Computed values

Task: estimate the r²SCAN result for Sb4Te2Se [R-3m] (temperature: 300, doping: 20).
Answer: two-signed thermopower at 300 K -37 μV/K